Calculated properties

compound  system  theory  remark  result
reaction BH3* + F* → BH2* + HF* on Rh(111) precovered with 11.9 F per nm²  slab area 1.01 × 10⁻¹⁴ cm² per cell  rev-vdW-DF2  this method missed its lab check on clean surfaces' barriers; an adsorbed state may be short-lived; only an estimate, as no saddle converged  reverse barrier height, Eb,rev, from products at infinite separation on the surface 2.58 eV
reaction SiH4* → SiH3* + H* on Si-terminated IrSi(011) (axes b < a < c) precovered with 4.4 PF3 per nm²  slab area 1.57 × 10⁻¹⁴ cm² per cell  RPBE//rev-vdW-DF2  an adsorbed state may be short-lived; the saddle is mainly another motion than the bond's breaking  reverse barrier height, Eb,rev, from products at infinite separation on the surface 0.55 eV
conversion of surface-bound N2O to surface-bound NO and one N adatom on Ir(111) with acac preadsorbed at an areal density of 3.1 nm⁻²  1.61 nm² cell, acac: acetylacetonate  RPBE//rev-vdW-DF2  the layer rearranges into a lower form than its reference; the layer has a lower arrangement that the search missed; the barrier may be far too high, as the path may not begin at the reactant's lowest pose; the search may have missed a lower arrangement of the layer  reverse barrier height, Eb,rev, from products at infinite separation on the surface 1.41 eV
surface reaction CHC(a) → C2(a) + H(a) on the Si termination of NbSi2(10-12) in the presence of 11.7 preadsorbed Si atoms per nm²  slab area 1.53 × 10⁻¹⁴ cm² per cell  optB88-vdW//rev-vdW-DF2  the same calculation in rev-vdW-DF2 missed its lab check on clean surfaces' barriers; the surface itself rearranges; the layer rearranges into a lower form than its reference; the layer has a lower arrangement that the search missed; the barrier may be too high, as the path starts above the reactants' lowest state; a lower path, on which other bonds change too, may exist  reverse barrier height, Eb,rev, from products at infinite separation on the surface 1.58 eV
reaction Si2H6* + F* → SiH3SiH2* + HF* on Ru(0001) precovered with 11.8 F per nm²  slab area 1.02 × 10⁻¹⁴ cm² per cell  RPBE//rev-vdW-DF2  an adsorbed state may be short-lived; only an estimate, as no saddle converged  reverse barrier height, Eb,rev, from products at infinite separation on the surface 2.40 eV
CuI* → Cu* + I* on θ-CuAl2(001) terminated by Al, Cu-precovered at 21.9 per nm²  slab area 1.46 × 10⁻¹⁴ cm² per cell  RPBE//rev-vdW-DF2  the surface itself rearranges; the layer rearranges into a lower form than its reference; the layer has a lower arrangement that the search missed; the barrier may be far too high, as the path may not begin at the reactant's lowest pose; counts from the reactant's rearranged layer; the top may be too high, as its layer is in a higher form than the reactant's; the layer is metastable; the products may have a lower form, or attract; the top lies below the separated reactants or products  reverse barrier height, Eb,rev, from products at infinite separation on the surface -0.16 eV
Cl–H bond scission in adsorbed HCl on Mo(321) with a Cl precoverage of 7.2 × 10^14 cm⁻²  slab area 1.11 × 10⁻¹⁴ cm² per cell  RPBE//rev-vdW-DF2  the saddle has no imaginary mode on a rigid slab; the saddle is mainly another motion than the bond's breaking  reverse barrier height, Eb,rev, from products at infinite separation on the surface 1.65 eV
the reaction SiH3Cl* → SiH3* + Cl* on Ni/Si-terminated NiSi(111) precovered with 1.9 (Cp) per nm²  1.54 nm² cell  RPBE//rev-vdW-DF2  -  reverse barrier height, Eb,rev, from products at infinite separation on the surface 1.67 eV; TS energy vs. gas-phase reactant 0.47 eV
AlH(CH3)2* → AlH(CH3)* + CH3* on the (110) face of CoAl, Al/Co-terminated, with 6.6 Cl nm⁻² preadsorbed  slab area 0.91 × 10⁻¹⁴ cm² per cell  RPBE//rev-vdW-DF2  a bond is so stretched that an adsorbate may be little more than its pieces; an adsorbed state may be short-lived; the barrier may be too high, as the path starts above the reactants' lowest state; further bonds break past the saddle  reverse barrier height, Eb,rev, from products at infinite separation on the surface 0.72 eV
decomposition of SiH3Cl* to SiH3* + Cl* over silicon-terminated CoSi2(111) with preadsorbed cobalt (5.4 atoms/nm²)  slab area 1.12 × 10⁻¹⁴ cm² per cell  optB88-vdW//rev-vdW-DF2  the same calculation in rev-vdW-DF2 missed its lab check on clean surfaces' barriers; the barrier may be too low, as DFT didn't follow the whole path  reverse barrier height, Eb,rev, from products at infinite separation on the surface 0.91 eV; TS energy vs. gas-phase reactant -1.65 eV
Al(CH3)3* → Al(CH3)2* + CH3* on the (110) face of IrAl, Al/Ir-terminated, with 7.8 Cl nm⁻² preadsorbed  slab area 1.02 × 10⁻¹⁴ cm² per cell  RPBE//rev-vdW-DF2  the layer rearranges into a higher form than its reference, and a lower one may exist; only an estimate, as no saddle converged  reverse barrier height, Eb,rev, from products at infinite separation on the surface 0.35 eV
adsorbed Al(CH3)3 splitting into adsorbed Al(CH3)2 and adsorbed CH3 on the Al-terminated (110) facet of Al3Ti, precovered with 3.6 CH3CH(CH3)O nm⁻²  slab area 1.4 × 10⁻¹⁴ cm² per cell  optB88-vdW//rev-vdW-DF2  the same calculation in rev-vdW-DF2 missed its lab check on clean surfaces' barriers; the layer rearranges into a higher form than its reference, and a lower one may exist; an adsorbed state may be short-lived; the saddle has no imaginary mode on a rigid slab  reverse barrier height, Eb,rev, from products at infinite separation on the surface 1.06 eV